Simulation summary

sulvanite (Cu$_3$VS$_4$) / hybrid DFT (HSE06) / calculated smallest direct gap 2.404 eV
Ga3Al4As6Sb (Imm2) / PET-MAD-S 1.6 (machine-learned potential) / volume 23.7 Å³/atom
intermetallic Mg$_3$InSn$_4$ (Pmmm) / SCAN / density of states within about 0.2 eV of the Fermi level 0.423 states/eV per atom
Sc2GeO4 (Fd-3m) / HSE06+BSE / refractive index at 589 nm with excitons 2.484